formula, symmetry, case, measured, theory, remark, result
orthorhombic CoCrTeO6, P21212, -, -, r2SCAN+U+rVV10, -, net spin moment 0.00 μB per atom
TmCuSe2, P3m1, -, -, r2SCAN+rVV10, 4f levels left out, calculated Eg 1.37 eV
(210)-oriented orthorhombic ZrNiAu surface, Pnma, no spin, -, r²SCAN, -, WF 4.21 eV
W2As3, C2/m, (100) surface, -, r²SCAN, -, meta-GGA (r2SCAN) adsorption energy for *H 0.00 eV
(100)-oriented monoclinic Cd5TeS4 surface, Cm, -, -, r²SCAN, -, E_vac − E_VBM (semilocal DFT) 5.55 eV; electron affinity χ from a semilocal functional 4.72 eV
Bi6TeO12, R-3, -, -, r2SCAN+rVV10, -, density ρ 8.97 g/cm³; energy above the convex hull of competing phases 17 meV atom⁻¹; cohesive energy Ec 4.05 eV per atom
(010)-oriented monoclinic Mg2CdS3 surface, Cc, "atoms: as cut, against: GaAs", -, "band alignment (HSE06, as a correction to r2SCAN+rVV10)", -, "barrier height for electron injection from GaAs (HSE06) 1.48 eV; HSE06 valence band offset (hole barrier) from GaAs 0.71 eV; barrier height min(Φe, Φh) from GaAs at the HSE06 level 0.71 eV"
Li2CdSb, Fm-3m, (110) surface, -, r2SCAN+rVV10, -, WF 3.77 eV
Au9Sn, C2/m, (31-1) surface, -, r²SCAN, -, "r2SCAN E_ads(H2O, molecular) -0.25 eV"
TiNbSbO6, Cc, (001) surface, -, r²SCAN, -, surface energy γ 0.93 J/m^2
YB4, P4/mbm, -, "density 4.32 g/cm³ (tetragonal, calculated from the unit cell)", r²SCAN, -, density ρ 4.33 g/cm³; energy above the convex hull of competing phases -115 meV atom⁻¹; cohesive energy Ec 6.44 eV per atom; electronic density of states at the Fermi level N(EF) 0.10 per eV per atom
monoclinic Lu2MoO6, C2/c, -, -, "HSE06, of the electrons alone, at long wavelengths", -, Δn 0.073; n 2.038
CdPuO4, C2/m, -, -, r²SCAN, -, enthalpy of formation -2.15 eV per atom
orthorhombic TaRu2, Pnma, -, -, r²SCAN, -, compression modulus 280 GPa
MnGe(BO3)2, R-3, -, -, r2SCAN+U, -, shear modulus 86 GPa; modulus of elasticity 220 GPa
Ag7Cd4CrSi4S16, P1, -, -, r2SCANh, -, calculated Eg 0.96 eV